Calculated properties

With rVV10, we obtain for CH2N4 [P1] a volume of 10.3 Å3/atom.
With r2SCAN, we obtain for Ta3Ru [Immm] a volume of 16.8 Å3/atom.
Calculations on 2H-VS₂ [P6₃/mmc] with LDA (remark: doubtful) yield a volume of 15.8 Å3/atom.
Calculations on TiTaPtAl₃ [Amm2] with MACE-MPA-0 (machine-learned potential) yield a volume of 15.7 Å3/atom.
With PBEsol, we obtain for B₂PSb [R3m] a volume of 14.6 Å3/atom.
Calculations on Al₃PAs₂ [Imm2] with optB86b-vdW yield a volume of 22.4 Å3/atom.
With r2SCAN, we obtain for NiCu₂Al [P4/mmm] a volume of 11.6 Å3/atom.
With PBEsol, we obtain for Zn₂C [P3̄m1] a volume of 12.3 Å3/atom.